Computed values

## Cu2PdAl (F-43m)
r²SCAN results
nearest-neighbour bond length d(Cu–Al): 2.56 Å
smallest copper–copper separation d_min: 2.56 Å
nearest-neighbour bond length d(Cu–Pd): 2.56 Å

## NiPd5 (P-62m)
r²SCAN results
smallest palladium–palladium separation d_min: 2.70 Å
nearest-neighbour bond length d(Ni–Pd): 2.72 Å

## MgPd7Se2 (I4/mmm)
r²SCAN results
nearest-neighbour bond length d(Pd–Se): 2.53 Å
nearest-neighbour bond length d(Mg–Pd): 2.79 Å
smallest palladium–palladium separation d_min: 2.79 Å

## AuTe2Br (Cm)
r2SCAN+rVV10 results
nearest-neighbour bond length d(Au–Te): 2.69 Å
nearest-neighbour bond length d(Te–Br): 2.95 Å

## Ba3MnU2S9 (P-3m1)
r2SCAN+rVV10 results
nearest-neighbour bond length d(Mn–S): 2.46 Å
nearest-neighbour bond length d(U–S): 2.53 Å
nearest-neighbour bond length d(Ba–S): 3.51 Å

## GeOSe (C2)
r2SCAN+rVV10 results
nearest-neighbour bond length d(Ge–O): 1.75 Å
nearest-neighbour bond length d(Ge–Se): 2.36 Å

## VFe3Ga (Cmcm)
r²SCAN results
smallest iron–iron separation d_min: 2.45 Å
nearest-neighbour bond length d(V–Fe): 2.51 Å
nearest-neighbour bond length d(Fe–Ga): 2.54 Å

## Sr2CaAg2Al7 (R-3m)
r²SCAN results
nearest-neighbour bond length d(Ag–Al): 2.69 Å
smallest aluminum–aluminum separation d_min: 2.82 Å
nearest-neighbour bond length d(Ca–Ag): 3.30 Å
nearest-neighbour bond length d(Sr–Al): 3.34 Å

## SrPtIn5 (P4/mmm)
r²SCAN results
nearest-neighbour bond length d(Pt–In): 2.82 Å
smallest indium–indium separation d_min: 3.00 Å
nearest-neighbour bond length d(Sr–In): 3.33 Å

## La6Rh2N (P2_1/c)
r²SCAN results
nearest-neighbour bond length d(La–N): 2.51 Å
nearest-neighbour bond length d(La–Rh): 2.71 Å

## TiNb6In (Pm-3)
r²SCAN results
smallest niobium–niobium separation d_min: 2.56 Å
nearest-neighbour bond length d(Ti–Nb): 2.93 Å
nearest-neighbour bond length d(Nb–In): 2.96 Å

## Ba2MgZn (P4/mmm)
r²SCAN results
nearest-neighbour bond length d(Ba–Zn): 3.54 Å
nearest-neighbour bond length d(Ba–Mg): 3.79 Å

## C4H10N8O6Sr (P-1)
r2SCAN+rVV10 results
nearest-neighbour bond length d(O–H): 0.97 Å
nearest-neighbour bond length d(C–H): 1.08 Å
nearest-neighbour bond length d(C–O): 1.25 Å
smallest nitrogen–nitrogen separation d_min: 1.25 Å
nearest-neighbour bond length d(C–N): 1.30 Å
nearest-neighbour bond length d(Sr–O): 2.56 Å

## C6H3Ag2ClO4S (P21/c)
r2SCAN+rVV10 results
nearest-neighbour bond length d(H–C): 1.08 Å
nearest-neighbour bond length d(C–O): 1.31 Å
smallest carbon–carbon separation d_min: 1.38 Å
nearest-neighbour bond length d(O–S): 1.46 Å
nearest-neighbour bond length d(C–Cl): 1.74 Å
nearest-neighbour bond length d(Ag–O): 2.29 Å

## CsLuFeS3 (Cmcm)
r2SCAN+rVV10 results
nearest-neighbour bond length d(Fe–S): 2.30 Å
nearest-neighbour bond length d(Lu–S): 2.68 Å
nearest-neighbour bond length d(Cs–S): 3.49 Å

## LaAg5S4 (C2/m)
r²SCAN results
nearest-neighbour bond length d(Ag–S): 2.45 Å
nearest-neighbour bond length d(La–S): 2.88 Å

## CuCr2O5 (C2/c)
r2SCAN+U results
nearest-neighbour bond length d(Cu–O): 1.78 Å
nearest-neighbour bond length d(Cr–O): 1.81 Å

## Y2In3Si (Pmm2)
r²SCAN results
nearest-neighbour bond length d(In–Si): 2.59 Å
smallest indium–indium separation d_min: 2.74 Å
nearest-neighbour bond length d(Y–Si): 3.11 Å
nearest-neighbour bond length d(Y–In): 3.15 Å

## VRu2P (Cmcm)
r²SCAN results
nearest-neighbour bond length d(Ru–P): 2.37 Å
nearest-neighbour bond length d(V–Ru): 2.63 Å

## K2ZrAs2O6 (P-3m1)
r²SCAN results
nearest-neighbour bond length d(As–O): 1.76 Å
nearest-neighbour bond length d(Zr–O): 2.09 Å
nearest-neighbour bond length d(K–O): 2.86 Å

## Pd4Au3Ge (I4/mmm)
r²SCAN results
nearest-neighbour bond length d(Pd–Au): 2.70 Å
nearest-neighbour bond length d(Pd–Ge): 2.70 Å

## Hf3Ti2Sn3 (P6_3/mcm)
r²SCAN results
smallest titanium–titanium separation d_min: 2.77 Å
nearest-neighbour bond length d(Ti–Sn): 2.87 Å
nearest-neighbour bond length d(Hf–Sn): 2.88 Å

## Sc6MgZr (P4/mmm)
r²SCAN results
smallest scandium–scandium separation d_min: 3.22 Å
nearest-neighbour bond length d(Sc–Zr): 3.22 Å
nearest-neighbour bond length d(Sc–Mg): 3.28 Å

## Rb3Ti3Te11 (P2_1/c)
r2SCAN+rVV10 results
nearest-neighbour bond length d(Ti–Te): 2.64 Å
nearest-neighbour bond length d(Rb–Te): 3.58 Å